Ni3Ir7 [C2/m] / DFT (r2SCAN) / cell volume per atom 13 Å^3/atom
B1 BaO / HSEsol / ion-clamped dielectric constant 3.73 / frequency of the lowest-lying optic mode at the zone centre 106 1/cm / highest phonon frequency at Γ with the non-analytical term correction 418 1/cm; vs lab value: electronic permittivity = 3.8 (rock-salt)
TiNb31N32 [Pm-3m], (100) surface / DFT (r2SCAN) / surface energy per unit area 1.1 J/m^2
orthorhombic intermetallic NpNiIr [#74] / DFT (r2SCAN) (remark: the magnetic order is undecided) / net magnetization 1.2 Bohr magnetons per atom
monoclinic intermetallic Ba6Ca7 [#12] / DFT (r2SCAN) / formation energy from the elements 0.0 eV/atom
wurtzite AlN [P63mc], interstitial H / r2SCAN, against HSE06's band edges / donor level below the CBM 2.40 eV / acceptor ionisation energy (E_A − E_V) 3.20 eV / min(E_T − E_V, E_C − E_T) for the deepest defect level 2.40 eV / H⁺ interstitial formation energy at the top of the valence band (chemical potential from H2 gas) -0.18 eV
cubic titanium nickel germanide (TiNi6Ge) [#225] / DFT (r2SCAN) / formation energy from the elements -0.3 eV/atom
orthorhombic lead tin oxide (Pb23SnO24) [#38] / HSE06+D3 / net magnetization 0.0 Bohr magnetons per atom
hexagonal strontium beryllium oxide (SrBe3O4) [#190], (20-23)-oriented surface / DFT (r2SCAN) / surface energy per unit area 1.3 J/m^2
LiCa7Si8Te8O48 [P1] / r2SCANh / cell volume per atom 12 Å^3/atom
orthorhombic barium gallium antimonide (BaGa2Sb2) [#62], O in an interstitial position / the study of a defect (r2SCAN+rVV10, against HSE06's band edges) / defect formation energy at mid-gap under the most favorable growth conditions 0.88 eV / midgap interstitial formation energy E_form relative to the elemental phase -2.73 eV
orthorhombic V3AsN(130) surface [#63] / DFT (PBEsol) / surface energy per unit area 1.3 J/m^2